Simulation summary

| compound | system | theory | remark | result |
|---|---|---|---|---|
| amorphous gallium zinc oxide with an atomic Ga:Zn ratio of 1:1 | Ga atom (bonded to 4 O; 3.21 Å from the defect) at an O vacancy holding two H (charge +2; as one H on metal and a hydroxyl; the missing O was bonded to 2 Ga and 1 Zn; nearest metals Ga at 1.7 Å, Ga at 1.9 Å, Zn at 2.3 Å, Zn at 2.7 Å and Ga at 3.4 Å) | LAK on r2SCAN geometries | such values missed their lab check; a learned potential made the glass | nuclear quadrupole coupling constant C_Q of ⁷¹Ga 10.4 MHz |
| amorphous In-Ga-Zn oxide (In:Ga:Zn = 1:2:1) | Ga atom (bonded to 4 O at 1.85 to 1.91 Å) (the lower in coupling of 2 such), defect-free, quenched sample 5 | HSE06 on r2SCAN geometries | such values missed their lab check; a learned potential made the glass | nuclear quadrupole coupling constant C_Q of ⁷¹Ga 20.9 MHz |
| amorphous gallium zinc oxide with an atomic Ga:Zn ratio of 5:1 | Ga atom (bonded to 4 O; 2.88 Å from the defect) at interstitial H (charge -1; as H on metal; nearest metals Ga at 1.6 Å, Ga at 1.6 Å, Ga at 2.9 Å, Ga at 3.0 Å and Ga at 3.3 Å) | HSE06 on r2SCAN geometries | such values missed their lab check; a learned potential made the glass; usually not the lowest form at this charge; the sign means little, as η is near 1 | nuclear quadrupole coupling constant C_Q of ⁷¹Ga 14.9 MHz |
| amorphous Ga-Zn oxide (Ga:Zn = 2:1) | Ga atom (bonded to 4 O; 3.75 Å from the defect) at an O vacancy holding two H (charge 0; as two H on metals; the missing O was bonded to 3 Ga; nearest metals Ga at 1.8 Å, Ga at 2.1 Å, Ga at 2.2 Å, Zn at 3.4 Å and Ga at 3.5 Å) | HSE06 on r2SCAN geometries | such values missed their lab check; a learned potential made the glass | nuclear quadrupole coupling constant C_Q of ⁷¹Ga 25.4 MHz |
| In-Ga-Zn oxide (amorphous, 1:4:1 metal atomic ratio) | Ga atom (bonded to 5 O; to 6 O without the defect; 2.21 Å from the defect) at an O vacancy holding two H (charge +2; as one H on metal and a hydroxyl; the missing O was bonded to 1 In, 1 Ga and 2 Zn; nearest metals Zn at 1.9 Å, Zn at 2.0 Å, Ga at 2.2 Å, In at 2.4 Å and Ga at 3.5 Å) | HSE06 on r2SCAN geometries | such values missed their lab check; a learned potential made the glass; the structure isn't a minimum in HSE06 | nuclear quadrupole coupling constant C_Q of ⁷¹Ga 8.5 MHz |
| amorphous indium gallium oxide with an atomic In:Ga ratio of 1:5 | Ga atom (bonded to 4 O; 3.36 Å from the defect) at an O vacancy (charge +2; the missing O was bonded to 3 Ga; nearest metals Ga at 2.0 Å, Ga at 2.0 Å, Ga at 2.3 Å, Ga at 2.8 Å and Ga at 3.0 Å) | HSE06 on r2SCAN geometries | such values missed their lab check; a learned potential made the glass | nuclear quadrupole coupling constant C_Q of ⁷¹Ga -16.1 MHz |
| amorphous Ga2O3 | Ga atom (bonded to 4 O; 3.02 Å from the defect) at an O vacancy (charge +2; the missing O was bonded to 3 Ga; nearest metals Ga at 2.1 Å, Ga at 2.2 Å, Ga at 3.0 Å, Ga at 3.1 Å and Ga at 3.3 Å) | HSE06 on r2SCAN geometries | such values missed their lab check; a learned potential made the glass | nuclear quadrupole coupling constant C_Q of ⁷¹Ga -19.6 MHz |
| amorphous indium gallium oxide with an atomic In:Ga ratio of 2:1 | Ga atom (bonded to 5 O; 3.83 Å from the defect) (the higher in coupling of 2 such) at interstitial H (charge -1; as H on metal; nearest metals Ga at 1.8 Å, In at 1.9 Å, Ga at 2.5 Å, Ga at 2.9 Å and Ga at 3.1 Å) | DFT-r2SCAN | such values missed their lab check; a learned potential made the glass; usually not the lowest form at this charge | nuclear quadrupole coupling constant C_Q of ⁷¹Ga 20.3 MHz; quadrupole asymmetry parameter η 0.18 |
| amorphous InGaZnO₄ generated with a cooling rate of 3 K/ps | Ga atom (bonded to 4 O; 3.83 Å from the defect) at an O vacancy with one H 2.9 Å away (charge -1; as H on metal; the missing O was bonded to 3 In; the metals nearest to the vacant site are In at 1.9 Å, In at 1.9 Å, In at 2.0 Å, Zn at 2.9 Å and Ga at 3.5 Å) | DFT-r2SCAN | such values missed their lab check; a learned potential made the glass; metals trap two of the electrons, and in HSE06 such forms are almost never as stable as charge +1; includes a lasting rearrangement of the glass | nuclear quadrupole coupling constant C_Q of ⁷¹Ga -17.7 MHz; quadrupole asymmetry parameter η 0.76 |
| amorphous In-Ga-Zn oxide (In:Ga:Zn = 3:2:1) | Ga atom (bonded to 4 O; to 5 O without the defect; 2.38 Å from the defect) at an O vacancy holding one H (charge +1; as H on metal; the missing O was bonded to 3 In and 1 Ga; nearest metals In at 2.1 Å, In at 2.3 Å, In at 2.3 Å, Ga at 2.4 Å and Ga at 3.7 Å) | HSE06 on r2SCAN geometries | such values missed their lab check; a learned potential made the glass | nuclear quadrupole coupling constant C_Q of ⁷¹Ga 21.0 MHz |
| amorphous In-Ga oxide (In:Ga = 1:2) | Ga atom (bonded to 4 O; 2.98 Å from the defect) at interstitial H (charge -1; as H on metal; nearest metals In at 1.8 Å, In at 2.0 Å, Ga at 2.7 Å, Ga at 2.9 Å and Ga at 3.0 Å) | DFT-r2SCAN | such values missed their lab check; a learned potential made the glass; usually not the lowest form at this charge | nuclear quadrupole coupling constant C_Q of ⁷¹Ga 9.7 MHz; quadrupole asymmetry parameter η 0.36 |
| In-Ga-Zn oxide (amorphous, 2:3:1 metal atomic ratio) | Ga atom (bonded to 5 O at 1.86 to 2.02 Å), defect-free, quenched sample 6 | DFT-r2SCAN | such values missed their lab check; a learned potential made the glass | nuclear quadrupole coupling constant C_Q of ⁷¹Ga -11.5 MHz; quadrupole asymmetry parameter η 0.29 |
| In-Ga-Zn oxide (amorphous, 1:3:6 metal atomic ratio) | Ga atom (bonded to 5 O; 2.46 Å from the defect) at interstitial H (charge +1; as a hydroxyl; nearest metals Zn at 2.3 Å, Zn at 2.4 Å, Ga at 2.5 Å, Zn at 2.6 Å and Ga at 2.7 Å) | LAK on r2SCAN geometries | such values missed their lab check; a learned potential made the glass | nuclear quadrupole coupling constant C_Q of ⁷¹Ga 13.0 MHz |
| amorphous gallium zinc oxide with an atomic Ga:Zn ratio of 1:2 | Ga atom (bonded to 4 O; 3.21 Å from the defect) at an O vacancy (charge 0; the missing O was bonded to 1 Ga and 2 Zn; nearest metals Ga at 1.5 Å, Zn at 1.5 Å, Zn at 2.1 Å, Ga at 3.2 Å and Zn at 3.4 Å) | HSE06 on r2SCAN geometries | such values missed their lab check; a learned potential made the glass; the sign means little, as η is near 1 | nuclear quadrupole coupling constant C_Q of ⁷¹Ga 19.5 MHz |
| amorphous In-Ga oxide (In:Ga = 1:1) | Ga atom (bonded to 4 O; to 5 O without the defect; 2.28 Å from the defect) at interstitial H (charge -1; as a hydroxyl; nearest metals Ga at 2.3 Å, Ga at 2.6 Å, In at 2.6 Å, Ga at 2.6 Å and In at 2.7 Å) | LAK on r2SCAN geometries | such values missed their lab check; a learned potential made the glass; metals trap two of the electrons, and in HSE06 such forms are almost never as stable as charge +1; includes a lasting rearrangement of the glass | nuclear quadrupole coupling constant C_Q of ⁷¹Ga 27.1 MHz |